First-principles data

When TaNi (space group P4/nmm) is calculated with HSE, the density of states within about 0.2 eV of the Fermi level is 0.413 states/eV per atom, the mean Fermi velocity is 5.692 10⁵ m/s, the shear modulus (Hill average) is 97.73 GPa, the Young's modulus (Hill average) is 256.7 GPa, the elastic constant C11 is 317.8 GPa and the elastic constant C12 is 191.4 GPa. When Hf2RhZr (space group P4/mmm, no. 123) (+1.6% uniaxial deformation along [110], cell otherwise fixed) is calculated with r²SCAN, the density of states within about 0.2 eV of the Fermi level is 0.892 states/eV per atom, the mean Fermi velocity is 3.575 10⁵ m/s, the energy relative to the unstrained cell is 3.168 meV/atom and the uniaxial stress, positive in tension is 3.117 GPa. We ran DFT-LDA on CuFe2Pd3 (space group P4/mmm, no. 123) and found that its density of states within about 0.2 eV of the Fermi level is 0.711 states/eV per atom, its spin polarisation near the Fermi level is -56.48 % and its largest spin moment on one atom is 3.115 μB. When NNi3Pt (space group Pm-3m, no. 221) is calculated with optB88-vdW, the density of states within about 0.2 eV of the Fermi level is 1.461 states/eV per atom, the shear modulus (Hill average) is 61.30 GPa, the Young's modulus (Hill average) is 168.8 GPa, the elastic constant C11 is 342.4 GPa, the elastic constant C12 is 170.5 GPa and the elastic constant C44 is 48.75 GPa.